DFT results

Task: estimate the revPBE result for Al$_{4}$AsSb$_{3}$ (space group P$\bar{4}$m2) (remark: doubtful: it includes the strain energy of another functional's geometry).
Answer: E$_{form}$ -0.2 eV atom⁻¹

Task: estimate the rev-vdW-DF2 result for W$_{3}$TaSe$_{6}$Te$_{2}$ (space group P$\bar{6}$m2).
Answer: E$_{form}$ -0.5 eV atom⁻¹

Q: What does PBEsol give for VNbO$_{4}$ (space group Cmmm) (uniaxially strained by -2.4% along [100])?
A: The net spin moment is 0.3 Bohr magnetons per atom.

Task: estimate the PET-OMAD-S (machine-learned potential) result for GeSi5N8 (space group Pm) (-3% uniaxial strain along [010]).
Answer: total energy per atom referenced to zero strain 14.13 meV per atom and uniaxial stress σ (positive in tension) -14.15 GPa